Calculated properties

r2SCAN+rVV10 gives the band of the O-H stretch of OH bonded to Si (one mode per cell) at the reacting site after the step In-O-H* + HfCl4 → In-O-HfCl3* + HCl (earlier: InMe3 binds at O-H and loses Me as CH4, then H2O replaces the grafted group's Me with OH, releasing CH4 (twice)) on α-cristobalite SiO2(101) with 4.9 single silanols per nm² (1.6 nm² cell) (remark: not checked against measurements; the product may have lower forms) an out-of-plane IR intensity per cell of 19 km/mol.

GGA-PBEsol predicts that the band of the antisymmetric Si-O stretch of O bonded to C and Si (mixed with the O-C stretch of CH3 bonded to O; one mode per cell) at the reacting site after the step Si-H* + SiPh(OMe)3 → Si-SiPh(OMe)2* + MeOH on H/Si(100)-(2×1) at 1 ML coverage (one H on each dimerized Si) (cell area 1.2 nm²) (remark: not checked against measurements; the product may have lower forms; rough, from few k-points) has an absolute IR intensity A per cell (E ∥ surface, both directions summed) of 88 km/mol.